First-principles data

NNiTi in P4/nmm by r2SCAN meta-GGA -> formation energy per atom -1.17 eV/atom
molybdenum tetrachloride in Cmmm by r2SCAN+rVV10 -> formation energy per atom -1.13 eV/atom [lab value: MoCl4 (phase not stated): formation enthalpy = -477 kJ/mol, or -0.989 eV/atom (298 K)]
Cs10Cu5O8 in I4/m by r2SCAN meta-GGA -> formation energy per atom -0.99 eV/atom
Ta4WSi3 in I4/mcm by r2SCAN meta-GGA -> formation energy per atom -0.56 eV/atom